Computed values

Cu3ZnAl2 (space group Imma), -3.6% biaxial strain in the (001) plane, other dimensions held
functional: WC
density of states within about 0.4 eV of the Fermi level: 0.168 states/eV per atom

HfZrS$_2$ (space group Pmma, #51)
functional: r2SCAN
formation energy: -1.66 eV per atom